| Crystal | Symmetry | Functional | Minimum atomic pair distance r_min [Å] |
|---|---|---|---|
| Ni-Cu compound NiCu | C2/m | DFT-PBEsol | 2.434 |